crystal & space group & system & functional & remark & result \\
\hline
Na$_{2}$PdNiO$_{4}$ & P2/m & - & DFT-PBEsol & - & enthalpy of formation -1.0 eV/atom \\
Sr$_{2}$Ti$_{2}$AsSbOF$_{2}$ & I4mm & (100) slab, 8.1 Å thin film & DFT-r2SCAN & - & VBM depth below vacuum 2.6 eV \\
Zr3Pt2NiGe3 & Imm2 & - & DFT-HSE06 & - & calculated band gap E$_{g}$ 1.1 eV \\
MgAg$_{2}$Zn & Fm$\bar{3}$m & Pb atom occupying a Mg lattice site (Pb$_{Mg}$), on 1 of 8 sublattice sites & DFT (LDA) & - & near-Fermi-level density of states (DOS, window half-width ≈ 0.4 eV) 0.255 states/eV per atom \\
Ca$_{2}$CdPSb & Cmc2$_{1}$ & - & DFT-r2SCAN & - & photon energy at which the absorption coefficient reaches 10 μm⁻¹ 2.126 eV; reflectance R at λ = 589 nm 35.37 %; optical constant n at 589 nm 3.877; imaginary part of the refractive index at 589 nm 0.457; optical constant n at 193 nm 1.182; imaginary part of the refractive index at 193 nm 1.834 \\
Ba2CuO4 & I4/mmm & (001) surface, 6.4 Å film & DFT-HSE06 & doubtful: it includes the strain energy of another functional's geometry & γ$_{surf}$ 0.3 J m⁻² \\
Cr$_{2}$Co & I4/mmm & neutral Cr-on-Co antisite defect (Cr$_{Co}$), 27-atom simulation cell & DFT-PBEsol & - & near-Fermi-level density of states (DOS, window half-width ≈ 0.4 eV) 1.018 states/eV per atom \\
TiBiSe$_{2}$ & P$\bar{6}$m2 & - & DFT-HSE06 & doubtful & spin polarisation near the Fermi level 28.54 % \\
CdHg$_{2}$STe$_{2}$ & Cmc2$_{1}$ & - & DFT-r2SCAN & - & atomic volume 32 A^3/atom \\
alpha-quartz GeO$_{2}$ & P3$_{1}$21 & Cd atom occupying a Ge lattice site (Cd$_{Ge}$), dopant: Cd, 11.1% & MN15-L & - & net spin magnetization integrated over the cell 2 μB; largest local spin magnetic moment μ$_{spin}$ 0.729 μB \\
MgPdF6 & R-3 & (10-10) surface, 4.3 Å film & DFT-PBEsol & - & γ$_{surf}$ 0.7 J m⁻² \\
RbEuO$_{2}$ & R$\bar{3}$m & neutral native Eu interstitial (Eu$_{i}$), 28-atom simulation cell & DFT-HSE06 & - & near-Fermi-level density of states (DOS, window half-width ≈ 0.4 eV) 0.263 states/eV per atom; spin polarisation near the Fermi level 100 %; net spin magnetization integrated over the cell 51 μB; largest local spin magnetic moment μ$_{spin}$ 6.668 μB \\
CuZnRhO$_{4}$ & Imma & neutral Cu vacancy (V$_{Cu}$), relative to the pure elements, supercell of 28 atoms & MACE-MPA-0 (machine-learned potential) & - & E$_{f}$ 1.7 eV \\
Rb$_{5}$AgO$_{2}$Te & P4/mmm & neutral Te-on-Ag antisite defect (Te$_{Ag}$), 36-atom simulation cell & DFT-r2SCAN & - & mean radial shift ⟨Δr⟩ of the defect's first neighbours (negative if inward) 0.108 Å; maximum atomic displacement in the host lattice 0.108 Å \\
Hf2InC MAX phase & P63/mmc & - & DFT-r2SCAN & - & near-Fermi-level density of states (DOS, window half-width ≈ 0.4 eV) 0.257 states/eV per atom \\
Mg$_{2}$GeSiN$_{4}$ & Pmn2$_{1}$ & (110) slab, 8.4 Å thin film & DFT-r2SCAN & - & VBM depth below vacuum 4.6 eV \\